DFT results

tetragonal zirconium(IV) silicate (ZrSiO₄) (space group I4₁/amd, tetragonal), hydrogen-hydrogen pair (Hᵢ–Hᵢ)
functional: hybrid DFT (HSE06)
remark: shallow levels aren't counted
most positive stable net charge: 2 e
most negative stable charge state: -2 e

rhombohedral TiVO₃(0001) (space group R-3, rhombohedral), terminated by V over 3 O, from the bulk band edges
functional: r2SCAN+U
conduction band minimum below the vacuum level: 2.3 eV

Sr2FeUO6 (space group P21/c), (010) surface, ending in O over O
functional: r2SCAN+U
specific surface energy: 0.9 J/m²

theta-aluminium oxide (space group C2/m, monoclinic), hydrogen-fluorine pair (Hᵢ–F_O)
functional: hybrid DFT (HSE06)
(2+/0) charge transition level above the VBM: 3.63 eV
(2+/0) charge transition level below the CBM: 2.93 eV
(0/2−) charge transition level above the VBM: 6.54 eV
(0/2−) charge transition level below the CBM: 0.03 eV

cubic VIrGe(311) (space group F-43m, cubic), terminated by half a plane of Ir over V, from the bulk band edges
functional: hybrid DFT (HSE06)
conduction band minimum below the vacuum level: 3.2 eV

triclinic Bi₇Ta₃O₁₈ (space group P1, triclinic), tantalum on the bismuth site (TaBi), under growth conditions most conducive to the defect, on the 1a site at (0.62, 0.8, 0.62)
functional: r2SCAN with HSE06 band edges
remark: further charges may be stable
E_f(q = +2, EF = E_VBM): -3.03 eV
E_f(q = 0, EF = E_VBM): 3.04 eV

GdTa0.5Nb0.5O4 (space group C2/c), random alloy
functional: DFT (r2SCAN)
average sphere-integrated spin moment magnitude per Gd atom: 6.88 μB

hexagonal tungsten mononitride(10-10) (space group P-6m2, hexagonal), terminated by W over N
functional: DFT (r2SCAN)
work function Φ: 4.9 eV
expt.: WN (phase not stated): work function 5 eV (capacitor top electrode material)

HfSiO4, C migration by the interstitial mechanism, zircon-type, charge +4
functional: hybrid DFT (HSE06)
remark: this method missed its lab check
E_mig for diffusion along [0 0 1]: 2.06 eV

orthorhombic Tm₂Pt(100) (space group Pnma, orthorhombic), terminated by Tm over Tm and Pt
functional: DFT (r2SCAN)
specific surface energy: 1.4 J/m²

tetragonal UPd₂Ge₂(001) (space group I4/mmm, tetragonal), terminated by half a plane of U over Ge
functional: DFT (r2SCAN)
atom-projected moment m of the U atoms closest to the surface: 2.62 μB

triclinic Cu₂ZnSnSeS₃ (space group P1, triclinic), lithium substitutional on zinc (LiZn), in the growth limit that most favours this defect
functional: r2SCAN with HSE06 band edges
E_f(q = 0, EF = E_VBM): 0.72 eV
E_f(q = -1, EF = E_VBM): 0.78 eV

Fe5Pt (space group Cmmm), (010) surface, ending in FePt over 2 Fe and, on the other side, ending in 2 Fe over 2 Fe
functional: DFT (r2SCAN)
surface energy γ̄ (mean of top and bottom surfaces): 2.55 J/m²
mean surface stress (fxx + fyy)/2 (tension positive): 2.5 N/m

hexagonal lanthanum(III) oxide, zirconium-nitrogen pair (ZrLa–NO)
functional: hybrid DFT (HSE06)
remark: the host may rearrange around N_O–Zr_La(+5); N_O–Zr_La(+5) may not be converged
total magnetization for charge state q = +5: 1 μB

trigonal CaMn₂As₂(10-11) (space group P-3m1, trigonal), terminated by Mn over As, from the bulk band edges
functional: DFT (r2SCAN)
conduction band minimum below the vacuum level: 3.0 eV

orthorhombic Mg₂GaSbN₄ (space group Pmn2₁, orthorhombic), nitrogen vacancy defect (VN), 2a (0, 0.34, 0.13)
functional: r2SCAN with HSE06 band edges
remark: further charges may be stable
number of unpaired electrons in the +2 charge state: 1
number of unpaired electrons in the +1 charge state: 0.00
number of unpaired electrons in the 0 charge state: 1

YbAu2Si2 (space group I4/mmm), (001) surface, ending in half a plane of Au over Si
functional: DFT (r2SCAN)
work function Φ: 4.6 eV

rhombohedral Ba₂MnB₆O₁₂(01-15) (space group R-3, rhombohedral), terminated by O over O, O and B
functional: r2SCAN+U
energy of occupied surface states above the valence band maximum: 0.67 eV
E_CBM − ESS (lowest unoccupied surface state): 0.24 eV
azimuthally averaged tensile surface stress: 0.4 N/m

zinc blende Si₀.₅Ge₀.₅, hydrogen-carbon pair (Hᵢ–C_Si), ordered mixed crystal
functional: DFT (r2SCAN)
remark: C_Si–H_i(-1) can rearrange into a lower defect; C_Si–H_i can rearrange into a lower defect; C_Si(0) can rearrange into a lower defect
Eb (positive = bound) for (C_Si-Hᵢ)¹⁻ formed from C_Si⁰ + Hᵢ¹⁻: 0.82 eV

Ti3SnO8 (space group Immm), (011) surface, ending in 2 O over TiSn, from the bulk band edges
functional: hybrid DFT (HSE06)
ionization energy: 8.7 eV

monoclinic CaAlSiO₄F (space group C2/c, monoclinic), cobalt substitutional on aluminum (CoAl), in the growth limit that most favours this defect
functional: r2SCAN with HSE06 band edges
remark: further charges may be stable
formation energy with the Fermi level at midgap: 0.63 eV

rhombohedral Sr₃NiRhO₆ (space group R-3c, rhombohedral)
functional: DFT (r2SCAN)
μ_Ni: 1.52 μB
μ_Rh: -0.42 μB

orthorhombic In₂SnO₅ (space group Cmcm, orthorhombic), indium vacancy defect (VIn)
functional: r2SCAN with HSE06 band edges
remark: further charges may be stable
emission linewidth at 300 K for hole capture by the 0 charge state: 0.63 eV

monoclinic ordered Hf₀.₅Zr₀.₅O₂ (space group Pc, monoclinic), yttrium-tungsten pair (YZr–WHf), ordered mixed crystal
functional: hybrid DFT (HSE06)
Eb (positive = bound) for Fermi energy at mid-gap: 0.50 eV
Eb (positive = bound) for neutral pair from neutral constituents: 3.22 eV

L12 ZrPt3 (space group Pm-3m), (100) surface, ending in ZrPt over 2 Pt
functional: DFT (r2SCAN)
work function Φ: 4.6 eV

cubic zinc(II) sulfide, zinc vacancy defect (VZn)
functional: hybrid DFT (HSE06)
remark: the host may rearrange around v_Zn(+1)
total magnetization for charge state q = +1: 1 μB

tetragonal Ti₂Ni₂AlBi (space group I-42d, tetragonal), tin substitutional on bismuth (SnBi), in the growth limit that most favours this defect
functional: r2SCAN with HSE06 band edges
formation energy with the Fermi level at midgap: 0.31 eV

Mg2CdZn2Se5 (space group Imm2), (010) surface, ending in CdSe over ZnSe, from the bulk band edges
functional: hybrid DFT (HSE06)
conduction band minimum below the vacuum level: 3.9 eV

monoclinic Ge(TeO₃)₂ (space group P2₁/c, monoclinic), tellurium self-interstitial (Teᵢ)
functional: r2SCAN with HSE06 band edges
remark: further charges may be stable
(4+/2+) charge transition level above the VBM: 0.99 eV
(4+/2+) charge transition level below the CBM: 4.38 eV
(2+/1+) charge transition level above the VBM: 2.54 eV
(2+/1+) charge transition level below the CBM: 2.84 eV
(1+/0) charge transition level above the VBM: 2.65 eV
(1+/0) charge transition level below the CBM: 2.72 eV

orthorhombic InGaS₃ (space group Cmc2₁, orthorhombic), silicon substitutional on gallium (SiGa)
functional: hybrid DFT (HSE06)
remark: further charges may be stable
(1+/0) charge transition level above the VBM: 2.74 eV
(1+/0) charge transition level below the CBM: 0.04 eV

tetragonal YCuOSe (space group P4/nmm, tetragonal), fluorine substitutional on selenium (FSe), in the growth limit that most favours this defect
functional: r2SCAN with HSE06 band edges
remark: further charges may be stable
E_f(q = +1, EF = E_VBM): 1.47 eV
E_f(q = -1, EF = E_VBM): 3.66 eV

zircon-type bismuth orthovanadate, fluorine substitutional on oxygen (F_O)
functional: r2SCAN with HSE06 band edges
remark: further charges may be stable
number of unpaired electrons in the +1 charge state: 0.00
number of unpaired electrons in the 0 charge state: 1